Calculated properties

When the (100) surface of TiPtSi2 (Pmn21) (6.0 Å film) is calculated with RPBE (remark: doubtful: it includes the strain energy of another functional's geometry), the surface energy per unit area is 0.97 J/m².

We ran WC on Si-I (001) (H-capped slab of thickness 8.2 Å) and found that its E_vac − E_VBM is 5.14 eV.

We ran MACE-MPA-0 (machine-learned potential) on TiGeN₂O (Cc, monoclinic) and found that its mean atomic volume is 15.9 Å³ per atom.

We ran r2SCAN meta-GGA on a neutral Si vacancy (site 3 of 5) in Si5GeN8 (Pm) (28-atom cell) (remark: doubtful) and found that its largest atomic spin magnetic moment is 0.758 μ_B.

We ran DFT (PBE) on marcasite LiO₂ (001) (Pnnm, orthorhombic) (thickness t = 6.6 Å) and found that its mean nearest-neighbor separation is 1.569 angstrom, its extent of the slab's atomic coordinates along the surface normal is 5.066 angstrom and its minimum interatomic distance is 1.326 angstrom.

When the neutral V_Sn defect (site 1 of 3) in Au₅CuSn₆ (P3̄m1, trigonal) (36-site supercell) is calculated with PW91, the DOS near E_F (about ±0.4 eV) is 0.366 states/eV per atom.

We ran AM05 on the (101) surface of SnSi2 (I41/amd) (4.0 Å film, hydrogen-capped) (remark: doubtful: it includes the strain energy of another functional's geometry) and found that its surface formation energy with respect to the bulk and H₂ molecules is 0.142 J/m².

When LaThZn (Ima2, orthorhombic) is calculated with TPSS, the theoretical energy band gap is 0.00 eV.

We ran DFT (PBEsol) on Ga₃P₂Sb (010) (Imm2, orthorhombic) (thickness t = 12.2 Å) and found that its E_vac − E_VBM is 4.58 eV.

When the neutral V_O defect (next to 1 Nb) in Pb₂ScNbO₆ (Amm2, orthorhombic) (30-atom cell, chemical potentials of the pure elements) is calculated with r2SCAN+rVV10, the formation enthalpy is 5.63 eV.

We ran SevenNet-l3i5 (machine-learned potential) on SrCaSn2O6 (I-42m) and found that its formation enthalpy is -2.19 eV/atom.

As measured, Ni2B (I4/mcm) has a = 4.993, c = 4.249 Å (CuAl2 type) and a density of 7.9 g/cm³ (298 K). When Ni₂B (I4/mcm, tetragonal) is calculated with DFT (PBE), the cell parameter a is 4.974 angstrom, the c-axis length is 4.266 angstrom, the ρ_calc is 8.066 g/cm³, the mean nearest-neighbor separation is 2.133 angstrom and the minimum interatomic distance is 2.133 angstrom.

When CuPt-ordered GaP₀.₅As₀.₅ (112̄0) (thickness t = 6.0 Å) is calculated with DFT (PBE), the surface energy per unit area is 0.71 J/m².

In the lab, NaCl (Fm-3m) shows an ionisation energy of 8.54 eV (photoelectric threshold). We ran HSE06@PBE on rocksalt NaCl (110) (thickness t = 8.0 Å) and found that its E_vac − E_VBM is 7.39 eV.

We ran optB86b-vdW on a nanosheet of InSbSeTe₂ (R3m, rhombohedral) (3-layer stack) (remark: doubtful) and found that its E_vac − E_F is 5.50 eV.

When AuCuIn₂O₄ (010) (C2/m, monoclinic) (thickness t = 5.0 Å) is calculated with DFT (PBEsol), the surface energy per unit area is 0.99 J/m².